Within HSE, neodymium erbium sulfide (NdEr3S6) (P21/m, monoclinic) (remark: 4f levels left out) is found to have a computed band gap of 1.80 eV.
NaSbF4 (P21/c) was studied in r²SCAN+rVV10, where its shear modulus equals 10.2 GPa, its Young's modulus equals 26.4 GPa, its Poisson ratio equals 0.29, its density equals 4.17 g/cm³, its hydrostatic bulk modulus equals 18.1 GPa and its universal anisotropy index equals 1.7. In experiments on NaSbF4 (P21/c), the density is 3.83 g/cm³.
intermetallic NiPtGa (P63/mmc, hexagonal) was studied in r²SCAN, where its width of hyperbolic range equals 0.00 eV and its mean interband ε2 from 800 to 2500 nm equals 32.
Within r²SCAN, ordered CuTe0.5Se0.5 (R3m, rhombohedral) is found to have an electrons per atom (filled shells, Se 4p) of 4.8 and a band centre from the Fermi level (filled shells, Se 4p) of -3.19 eV.
Within r²SCAN, CaLa2Ir2 (P4/mbm) is found to have a unscreened plasma energy of free electrons of 1.94 eV, a least unscreened plasma energy over polarisations of 1.85 eV, a lowest plasmon of 10.74 eV, a sunlight absorbed by an opaque piece of 43 %, a daylight through a 10 nm film of 21 % and a width of hyperbolic range of 0.00 eV.
Within r²SCAN, silver palladium oxide (AgPd3O6) (Cmmm, orthorhombic) is found to have an elastic constant (C11) of 329 GPa, an elastic constant (C12) of 164 GPa, an elastic constant (C13) of 117 GPa, an elastic constant (C22) of 326 GPa, an elastic constant (C23) of 151 GPa and an elastic constant (C33) of 264 GPa.
Within r²SCAN, sodium barium mercury fluoride (Na4BaHg3F12) (Im-3, cubic) is found to have a computed least direct gap of 2.76 eV and a computed band gap with spin-orbit coupling of 2.65 eV.
intermetallic Mg2Ag2Au3 (C2/m, monoclinic) was studied in r²SCAN, where its nearest neighbours (Mg–Au) equals 2.81 Å and its nearest neighbours (Ag–Ag) equals 2.84 Å.
intermetallic YSc2Ag (P4mm, tetragonal) was studied in r²SCAN, where its mean Bader charge (Y) equals 0.92 e and its mean Bader charge (Ag) equals -1.77 e.
vanadium gallium antimonide (V6GaSb) (Pm-3, cubic) was studied in r²SCAN, where its states at the Fermi level per eV per atom of its element (V 3d) equals 1.47, its states at the Fermi level per eV per atom of its element (Ga 4s) equals 0.018, its states at the Fermi level per eV per atom of its element (Ga 4p) equals 0.22, its states at the Fermi level per eV per atom of its element (Sb 5s) equals 0.013 and its states at the Fermi level per eV per atom of its element (Sb 5p) equals 0.13.
radium manganese fluoride (RaMnF6) (R-3m, rhombohedral) was studied in r²SCAN+U shifted to the HSE06 gap, where its onset of direct absorption at 1 per μm equals 5.65 eV, its computed onset above band gap equals 0.29 eV, its onset of direct absorption at 10 per μm equals 6.29 eV, its direct absorption at 589 nm equals 0.00 per μm and its efficiency of an ideal solar cell 0.5 μm thick by direct absorption equals 0.0 %.
Within r²SCAN, thallium silver selenide (TlAgSe) (Pnma, orthorhombic) is found to have a mean Bader charge (Tl) of 0.50 e, a mean Bader charge (Ag) of 0.26 e and a mean Bader charge (Se) of -0.76 e.